Computed values

rev-vdW-DF2 predicts that C–O bond scission in cyclo[CH(O)CHCHCHCH]* to give C5H5* and O* on Rh(211) has a TS O···C distance (bond cleavage) of 1.89 angstrom, a magnitude of the TS imaginary frequency with the slab atoms held fixed of 349 cm^-1, a net charge on the adsorbate at the saddle point (Bader partitioning) of -0.67 e and a change in forward activation energy on including zero-point energy of -0.04 eV.